First-principles data

InSc<sub>2</sub>Y<sub>3</sub>N<sub>6</sub> (Pmm2) by SCAN → mean atomic volume 13.2 Å3/atom
Sn<sub>3</sub>Pd<sub>2</sub>Sr<sub>3</sub> (C2/m) by DFT (r2SCAN) → mean atomic volume 28.3 Å3/atom
WTaSi (P-62m) by DFT (r2SCAN) → mean atomic volume 15.3 Å3/atom
ordered Zr<sub>0.5</sub>Ti<sub>0.5</sub>B<sub>2</sub> (P6/mmm) by r2SCAN+D3(BJ) → mean atomic volume 9.3 Å3/atom